Calculated properties

Q: What does HSE06 + Boltzmann transport with a constant mean free path give for zirconium dodecaboride [Fm-3m] (at the r2SCAN equilibrium geometry) (remark: the same calculation in r2SCAN missed its lab check)?
A: The 295 K ordinary Hall coeff. (low field, − for electrons, + for holes) is -2.30 ×10⁻¹⁰ m³/C.